Computed values

When the Ba2 Sn1 Te3(001) surface (C2/c) (4.5-Å-thick slab) is calculated with HISS, the theoretical band gap is 1.5 eV. When a (111) slab of Sn3 Yb1 (thickness ≈ 11 Å, In substituted for the outermost Sn) is calculated with r2SCAN (remark: 4f levels left out), the theoretical band gap is 0.0 eV. We ran r2SCAN+SOC on Ga2 Ge2 La1 (P3̄m1) and found that its theoretical band gap is 0.0 eV. We ran HSE06 on the (110) surface of Pd3Te2 (Cmcm) (14.8 Å film) and found that its theoretical band gap is 0.0 eV.